{"compound": "gas-phase reaction GeF4(NH2Me) → GeF4 + MeNH2", "method": "CCSD(T)//PBE0-D3(BJ)", "remark": "not checked against measurements", "BDE_298 [kJ/mol]": 84.6}
{"compound": "H2 adsorbed on Ru(0001) precovered with 2.5 chd per nm²", "system": "1.59 nm² cell, chd: 1,3-cyclohexadiene", "method": "rev-vdW-DF2", "remark": "this method missed its lab check on clean surfaces; an adsorbed state may be short-lived; it may split as it lands; the clean surface's cell may differ in width", "change in adsorption energy relative to the clean surface (positive = weaker binding) [eV]": 0.25}
{"compound": "gas-phase pre-insertion complex of TiF4 and SiCl2 leading to Ti(SiCl2F)F3", "system": "2S+1 = 1", "method": "ωB97X-D3(BJ)", "distance between the Ti and F atoms whose bond is broken in the reaction [Å]": 2.15, "MBO(Ti–F) for the bond broken during the reaction": 0.28, "Ti-Si bond distance (bond that forms during the reaction) [Å]": 3.29, "Mayer bond order of the Ti–Si bond formed in the reaction": 0.03, "Si-F bond distance (bond that forms during the reaction) [Å]": 1.73, "Mayer bond order of the Si–F bond formed in the reaction": 0.74}
{"compound": "reaction of Si(OH)3-OH with HCl in water that breaks the Si-O bond", "system": "reactants plus 3 explicit H2O, preformed etchant complex conc. 1 M, associative mechanism", "method": "r2SCAN-D4/SMD//B3LYP-D4", "remark": "this method missed its lab check", "ΔG‡ at 25 °C (maximum rise in G from the reactants or any prior minimum) [kJ/mol]": 80.1, "base-10 logarithm of the per-bond Eyring rate in s⁻¹ at 25 °C and a pre-associated etchant concentration of 1 mol L⁻¹": -1.2}
{"compound": "O interstitial near the amorphous Al2O3/amorphous InGaZn4O7 interface", "system": "2.5 Å from interface 2 in a-InGaZn4O7, bonded to 3 In for q = 0 and to 3 In for q = -2", "method": "hybrid DFT (HSE06)", "remark": "one site in one model; a metastable level; the glass itself may hold the carrier; includes a wider rearrangement of the stack; not converged with the cell's size; this method missed its lab check; includes rebonding", "vertical trap level ET − EV(a-InGaZn4O7) for charge -1 → -2 [eV]": 3.24, "energy gained by relaxing the defect in charge state -2 from the geometry of charge state -1 [eV]": 1.72, "mass-weighted distortion ΔQ (-1/-2) [amu^½ Å]": 9.2}
{"compound": "gas-phase dissociative electron attachment e⁻ + mmp → CH3OCH2C(CH3)2 + O⁻", "system": "parent molecule: 1-methoxy-2-methyl-2-propoxyl radical", "method": "ωB97M-V//ωB97X-D3(BJ)", "remark": "not checked against measurements", "thermodynamic threshold (T = 0 K) [eV]": 2.55}
{"compound": "gas-phase reaction InMe2(OMe) → InHMe2 + HCHO", "method": "r2SCAN-D4//PBE0-D3(BJ)", "remark": "not checked against measurements", "molar enthalpy of reaction, Δ_rH_m, at 298 K [kJ/mol]": 138.2}
{"compound": "MoO2Cl2 on the fully Si–H terminated Si(110) surface", "system": "coverage 0.80 per nm², reacted: MoO2HCl2 (with H from the surface, on Si)", "method": "r2SCAN+rVV10", "remark": "not checked against measurements; other products may be lower", "reactive adsorption energy relative to the gas-phase molecule (negative = exothermic) [eV]": -0.59}
{"compound": "m-ZrO2 (001) slab in vacuum (P21/c, 6 cation layers)", "system": "27 Å² surface cell, 1 O swapped for NH on each of the top and bottom faces", "method": "HSE06 on r2SCAN+rVV10 geometries", "remark": "not checked against measurements; sensitive to the arrangement of H; the k-mesh can miss a band edge", "mean IE of the two faces [eV]": 6.08, "electron affinity averaged over both surfaces [eV]": 2.09, "calculated electronic band gap (counting any surface states) [eV]": 4.0}
{"compound": "unsupported (011) nanosheet comprising 8 cationic layers of orthorhombic Pca21-HfO2", "system": "polar along c, each face carrying 2 H2O per 37 Å² cell, with 1 H⁺ fewer on the positive face and 1 more on the negative face", "method": "r2SCAN+rVV10", "remark": "not checked against measurements", "polar displacement ratio u_mid/u_bulk (mid-film component along u_bulk) [%]": 105, "magnitude of the cation off-centring relative to the anions, parallel to the surface, at the centre of the film [Å]": 0.205, "relative cation–anion displacement at the centre of the film (positive for cations shifted towards the positive surface) [Å]": 0.222}
{"compound": "interstitial oxygen in amorphous indium gallium zinc oxide (In:Ga:Zn = 5:1:3)", "system": "at a site where it rests at charge 0 as a peroxide ion, with O bonded to Ga at 1.87 Å, In at 2.20 Å, and O bonded to Zn at 1.98 Å, Zn at 2.07 Å, Fermi level at the conduction band minimum, against ½O2", "method": "DFT (r2SCAN)", "remark": "a learned potential made the glass; not checked against measurements, and a related check on crystals missed; a single hole may be bound too weakly; one site in one model", "formation energy at charge -1 [eV]": 0.55}
{"compound": "SiHCl2 adsorbate on a C54-type TiSi2(111) slab with Si termination and 4.4 preadsorbed CH3CH(CH3)O per nm²", "system": "lateral cell area: 1.36 nm²", "method": "r2SCAN+rVV10//rev-vdW-DF2", "remark": "the same calculation in rev-vdW-DF2 missed its lab check on clean surfaces; the surface itself rearranges; the layer rearranges into a higher form than its reference, and a lower one may exist; an adsorbed state may be short-lived; the layer has a lower arrangement that the search missed; the search may have missed a lower arrangement of the layer", "formation energy E_f with respect to gaseous HCl, SiH4 and H2 [eV]": -0.99, "change in adsorption energy relative to the clean surface (positive = weaker binding) [eV]": 1.30}